DFT results

formula; symmetry; system; functional; remark; result
Ag8Zn4Sc3NbF28; P1; -; r²SCAN; -; "largest atom-resolved magnetic moment 0.90 Bohr magnetons; net magnetization 0.00 T"
AlRuO4; I41md; -; r²SCAN; -; "shear modulus of elasticity 111 GPa; Young's modulus 288 GPa"
Mg3Ta2Al18; Fd-3m; -; r²SCAN; -; "shear modulus of elasticity 62 GPa; Young's modulus 153 GPa"
YTa3N6; Pnma; -; r²SCAN; -; magnetization M 0.00 μ_B/atom
zircon-type TaBO4(100) surface; -; against: InP; HSE06, as a correction to r2SCAN; -; "HSE06-calculated ionization energy (IE) 9.02 eV; E_vac − EC (HSE06) 3.76 eV"
TiNi2Rh; P4/mmm; -; r²SCAN; -; formation energy per atom -0.56 eV per atom
Bi3AsS6; P21/m; -; r2SCAN+rVV10; -; E_f(V_S) at the surface 1.22 eV
RhSb; Pnma; -; r²SCAN; -; formation energy per atom -0.52 eV per atom
Ag2CdSnTe3S; Cm; -; r2SCAN+rVV10; -; formation energy per atom -0.26 eV per atom
Ca7Cu16ZnS16; C2; (001) surface; r²SCAN; -; surface energy 0.43 J/m²
SmTmO3(100) surface; Pnma; -; band alignment in G0W0 (on r2SCAN's bands); "about 0.4 eV more on a face of like energy; 4f levels left out"; "IP (G0W0, most stable surface) 7.29 eV; EA (G0W0, most stable surface) 0.22 eV"
NbGaSi; Cmcm; -; r2SCAN+rVV10; -; formation energy per atom -0.50 eV per atom
LaCu4Al2; I4/mmm; -; r²SCAN; -; cell volume per atom 15.7 Å³ per atom
alpha-CdCrO4(111) surface; -; NSP calculation; r²SCAN; -; surface energy 0.57 J/m²
Ge3Si13; P1; Zn_Ge defect; the study of a defect (r2SCAN, against HSE06's band edges); -; defect formation energy at mid-gap under the most favorable growth conditions 1.74 eV
CdIn3AsTe4; P1; V_Cd⁰ defect, Cd-rich conditions; r2SCAN+rVV10; -; formation energy 2.64 eV
MoSi15(CN2)8N16; P1; -; HSE06; -; calculated E_gap 2.81 eV
HfZr2N4; Cmcm; Ca_i defect; r²SCAN; may include the filling of a band, with the framework broken; E_bind (single Ca interstitial) -3.49 eV
Sr4Cu2O7; P21/c; -; r²SCAN; -; "optical dielectric constant 6.64; min ω_opt(Γ) 94 cm-1; maximum zone-center phonon frequency with LO-TO splitting 700 cm-1"
LaIr6Si4; P-6m2; -; r²SCAN; -; cell volume per atom 15.0 Å³ per atom
Mn2Fe3Ge(11-20) surface; P63/mmc; -; r²SCAN; -; work function Φ 3.72 eV
Ti4TaAl3; P4/mmm; -; r²SCAN; the magnetic order is undecided; "largest atom-resolved magnetic moment 0.24 Bohr magnetons; net magnetization 0.00 T; abs((N_↑ − N_↓)/(N_↑ + N_↓)) at EF 0.00 %; FM stabilisation energy against the most favourable competing order -1 meV per magnetic atom"
Sn3Si(112) surface; P-4m2; -; r2SCAN+rVV10; -; surface energy 0.89 J/m²
Ba3W2O9; R-3m; -; r²SCAN; -; magnetization M 0.00 μ_B/atom